Simulation summary

- Si2TeS3 (C2): PET-MAD-S 1.6 (machine-learned potential) transverse speed of sound in a polycrystal 2.455 km/s, elastic Debye temperature 274.9 K
- In4Sn2SeS (I-4): PET-OMAD-S (machine-learned potential) transverse speed of sound in a polycrystal 1.599 km/s, elastic Debye temperature 169.4 K
- zirconium germanate (ZrGeO4) (Cmmm): DFT (LDA) transverse speed of sound in a polycrystal 4.392 km/s, elastic Debye temperature 658.6 K
- ordered CdSi0.5Ge0.5PBi (C2): DFT-PBEsol transverse speed of sound in a polycrystal 1.807 km/s, elastic Debye temperature 201.7 K
- RbLiCd3O4 (Cm): DFT-PBEsol transverse speed of sound in a polycrystal 2.102 km/s, elastic Debye temperature 283.1 K
- LuO8ScTa2 (P2): DFT-PBEsol transverse speed of sound in a polycrystal 2.784 km/s, elastic Debye temperature 405.9 K
- Al2SSe2 (Imm2): DFT-PBEsol transverse speed of sound in a polycrystal 2.426 km/s, elastic Debye temperature 278.9 K
- CdGeO4Sn (Pmc2_1): DFT-PBEsol transverse speed of sound in a polycrystal 2.436 km/s, elastic Debye temperature 345.0 K
- Cd2InO8Sc3 (R-3m): MACE-MPA-0+D3(BJ) (machine-learned potential) transverse speed of sound in a polycrystal 3.009 km/s, elastic Debye temperature 424.2 K
- Hg8S6TeSe (Pm): PET-MAD-S 1.6 (machine-learned potential) transverse speed of sound in a polycrystal 1.313 km/s, elastic Debye temperature 146.1 K
- B4TiY (Pmmm): PET-OMAD-S (machine-learned potential) transverse speed of sound in a polycrystal 5.906 km/s, elastic Debye temperature 894.5 K
- Lu5O12ScTa (P1): DFT-PBEsol transverse speed of sound in a polycrystal 2.797 km/s, elastic Debye temperature 402.9 K